With DFT-PBEsol, we obtain for Pd8In (No. 139) a density of states within about 0.2 eV of the Fermi energy of 1.153 states/eV per atom, a Hill shear modulus of 56.41 GPa, an isotropic Young's modulus in the Voigt–Reuss–Hill (VRH) scheme of 154.1 GPa, a C11 of 289.2 GPa, a C12 of 114.3 GPa and a C13 of 170.2 GPa.

Calculations on a (001) slab of Y2PtSi (about 7 Å thick (on the ordered crystal's own axes), with Sc for the outermost Y) with DFT-HSE06 yield a density of states within about 0.2 eV of the Fermi energy of 0.237 states/eV per atom.

Calculations on Hf2Te3 (R-3) with DFT-HSE06 yield a density of states within about 0.2 eV of the Fermi energy of 0.317 states/eV per atom.

Calculations on HfTa4Ir5 (P4/mmm) with DFT-r2SCAN yield a density of states within about 0.2 eV of the Fermi energy of 0.726 states/eV per atom.

Calculations on the (110) surface of Y3Au2Zn (P4/mmm) (5.0 Å film) with DFT-HSE06 yield a density of states within about 0.2 eV of the Fermi energy of 0.821 states/eV per atom.

With r2SCAN+SOC, we obtain for the (10-11) face of Ta2Mo5 (No. 166) (7.6 Å film) a density of states within about 0.2 eV of the Fermi energy of 0.847 states/eV per atom.

With DFT-HSE06, we obtain for the (100) surface of Hf3Si (I-4) (10.8 Å film) a density of states within about 0.2 eV of the Fermi energy of 0.552 states/eV per atom.

Calculations on LaRhGe (No. 194) with DFT-PBEsol yield a density of states within about 0.2 eV of the Fermi energy of 0.904 states/eV per atom.

Calculations on the (10-10) surface of Ca2Mg3Ag (P63/mmc) (5.3 Å film) with DFT-PBEsol (remark: doubtful) yield a density of states within about 0.2 eV of the Fermi energy of 0.690 states/eV per atom.

Calculations on Ti3W (Cmcm) with DFT-PBEsol yield a density of states within about 0.2 eV of the Fermi energy of 1.529 states/eV per atom.

With DFT (LDA), we obtain for the (11-20) face of V2CS (No. 166) (6.1 Å film) a density of states within about 0.2 eV of the Fermi energy of 0.947 states/eV per atom, a degree of spin polarisation around EF of -6.51 % and a largest single-site spin moment (m_max) of 0.628 μ_B.

Calculations on the (110) face of RuIr5 (No. 123) (5.7 Å film) with DFT-PBEsol (remark: doubtful) yield a density of states within about 0.2 eV of the Fermi energy of 1.256 states/eV per atom.